| compound | space group | system | theory | remark | result |
|---|---|---|---|---|---|
| cubic GaAs (gallium monoarsenide) | No. 216 | Au_Ga at the perfect screw dislocation, Burgers vector 1/2⟨110⟩, line along ⟨110⟩, core structure: glide set, reconstructed with a double period, one defect per 16.0 Å of line | r2SCAN | this method missed its lab check in Si | binding energy to the dislocation (positive if they attract, Fermi level at mid-gap, charge 0 at the core and -1 in the bulk) 1.10 eV; binding energy to the dislocation (positive if they attract, charge 0) 1.30 eV; binding energy to the dislocation (positive if they attract, charge -1) 1.04 eV; binding energy to the dislocation (positive if they attract, charge -2) 0.69 eV |
| Si | Fd-3m | V on Si's site at the perfect 60° dislocation, Burgers vector 1/2⟨110⟩, line along ⟨110⟩, glide plane (111), core structure: glide set, with a 5/7 ring and its core atoms paired along the line, one defect per 15.4 Å of line | HSE06 on r²SCAN geometries | the same calculation in r2SCAN missed its lab check | binding energy to the dislocation (positive if they attract, Fermi level at mid-gap, charge 0 at the core and -1 in the bulk) 1.14 eV; binding energy to the dislocation (positive if they attract, charge 0) 1.49 eV |
| cubic SiC (carborundum) | No. 216 | substitutional B on the Si site at the C-core 30° Shockley partial, Burgers vector 1/6⟨112⟩, line along ⟨110⟩, glide plane (111), core structure: glide set, with its core atoms paired along the line, one defect per 12.3 Å of line | dielectric-dependent r²SCAN hybrid on r²SCAN geometries | the same calculation in r2SCAN missed its lab check in Si | binding energy to the dislocation (positive if they attract, charge -1) 0.36 eV |